First-principles data

Calculations on zinc blende Al0.75Sc0.25N with As on 8.33% of the anion sites (fully relaxed Al36Sc12N44As4 supercell, one special quasi-random structure) with r2SCAN meta-GGA (remark: not checked against measurements) yield a ΔE vs. wurtzite (B4) of 111.2 meV per formula unit.
With r2SCAN+rVV10, we obtain for the reaction N-H* + InMe3 → N-InMe2* + CH4 (first ligand exchange) on θ-TaN(0001) terminated by a full layer of NH at the sites of the next N layer (periodic surface cell, 0.89 nm²) (remark: this method missed its lab check on barriers; a structure isn't fully relaxed; its electronic state is in doubt) a ΔE‡ (from the adsorbed state) of 0.90 eV, a transition state energy with respect to the isolated reactants of 0.08 eV, a reverse activation barrier measured from the adsorbed final state of 1.60 eV and an overall activation energy, largest rise from any state to a later one, with desorption included of 0.90 eV.
Calculations on an ordered monolayer of the carboxylic acid C12H22O2 (R-COOH → RCOO* + ½ H2, R = undec-10-enyl) on bare Pt(111) (3.75 molecules per nm², 1 per cell) with optB88-vdW on rev-vdW-DF2 geometries (remark: this kind of calculation missed its lab check; such changes were mostly too negative; noisy by about 0.05 eV) yield a work function shift ΔΦ on coating of -1.64 eV.
With HSE06 ΔSCF on r2SCAN+rVV10 geometries, we obtain for a C atom (bonded to 3 H and C; C-C 1.48 Å) of intact adsorbed acetylacetone (enol) on aminated m-HfO2(001) surface with bridging NH2 and bridging OH coverages of 3.8 and 3.8 nm⁻², respectively (θ = 0.95 nm⁻²) (remark: its lab check passed, but had no case like this; the surface is metastable, as it has a lower form; at best metastable, as a reacted form is lower) an E_B(C 1s) (adsorbate-free surface E_vac = 0, calibrated to one experimental line) of 291.09 eV.
With ωB97X-D3(BJ), we obtain for gaseous RhH(C2H4)2(acac)(SH) (acac: acetylacetonate) an electric dipole magnitude of 4.20 D.
Calculations on the reaction AlMe3 → AlMe2* + Me* (dissociative adsorption) on bare Cu(100) (1.01 nm² cell) with transition-state theory on r2SCAN+rVV10 (remark: this method missed its lab check on barriers; the saddle may be that of another motion) yield a log k (base 10, s⁻¹) referenced to the adsorbed state, T = 100 °C of 9.0, a log k (base 10, s⁻¹) referenced to the adsorbed state, T = 200 °C of 9.8, a log k (base 10, s⁻¹) referenced to the adsorbed state, T = 300 °C of 10.3 and a log k (base 10, s⁻¹) referenced to the adsorbed state, T = 400 °C of 10.7.
Calculations on the (V_As–Si_As) defect complex in ZB gallium arsenide (net spin moment: 0 μB for charge 0, 1 μB for charge -1) with HISS (remark: one charge is never the lowest (negative U); such values missed their lab check) yield a vertical optical ionization energy, electron to the conduction band, initial charge state -1 of 0.80 eV and a vertical transition energy for radiative hole capture, initial charge state -1 of 0.92 eV.
Calculations on interstitial H in the Rh(111) subsurface (H in its lowest-energy position at 2.15–4.3 Å depth, 1.8 atoms nm⁻²) with rev-vdW-DF2 yield an E_abs(H) vs. ½ H2(g) (exothermic if < 0) of 0.35 eV.
Calculations on a C atom (bonded to 3 H and Si) of intact adsorbed SiMeCl3 on (2×2)-O_hcp/Ru(0001) at θ_O = 0.25 (θ = 0.99 nm⁻²) with PBEsol ΔSCF on r2SCAN+rVV10 geometries (remark: not checked against measurements; at best metastable, as a reacted form is lower) yield a core-level C 1s binding-energy shift (relative to C bonded to 3 H and Si in gaseous SiMeCl3, after adding the adsorbate-free surface's work function) of -0.95 eV.
With rev-vdW-DF2, we obtain for an ordered monolayer of the phosphonic acid C4H11O3P (R-PO(OH)2 → RPO3* + H2, R = butyl) on pristine (110) face of NiAl (packing density 4.33 molecules/nm², 1 per supercell) (remark: this kind of calculation missed its lab check) a monolayer thickness (top atom of the uncoated surface to top atom of the molecules, excluding H) of 6.7 Å.
Calculations on ZB AlN containing 8.33% magnesium and 4.17% vanadium (cation basis) (fully relaxed Al42Mg4V2N48 supercell, one special quasi-random structure) with HSE06 on r2SCAN+rVV10 geometries (remark: not checked against measurements) yield a ΔE vs. wurtzite (B4) of 96.1 meV per formula unit.
With r2SCAN meta-GGA, we obtain for a Zn atom (with a share of the trapped electrons; neighbours O at 1.95, 2.00 and 2.24 Å; nearest metal In at 2.56 Å; 4.37 Å from the defect) at interstitial H (charge -1; as a hydroxyl; nearest metals Zn at 2.4 Å, Zn at 2.5 Å, In at 2.7 Å, In at 2.9 Å and In at 3.0 Å) in In-Ga-Zn oxide (amorphous, 2:1:2 metal atomic ratio) (remark: a learned potential made the glass; it may ionize in a larger cell; metals trap two of the electrons, and in HSE06 such forms are almost never as stable as charge +1; includes a lasting rearrangement of the glass) an increase in s-electron count within the atomic sphere relative to the same atom without the defect of 0.07.